Computed values

formula  case  functional  remark  Bader charge on Ru in the ground state [e]  QTAIM charge of Ru in the presence of the core hole, including the hole's charge [e]
bare Ru(0001)  surface Ru atom (bonded to 9 Ru, and to Ru of the adsorbate; level with the adsorbate-free surface's top heavy atom) beside intact adsorbed RuO4, coverage 0.99 per nm²  r²SCAN on r²SCAN+rVV10 geometries  partly dissociated, with a bond stretched by over 18%; at best metastable, as a reacted form is lower  0.00  -0.30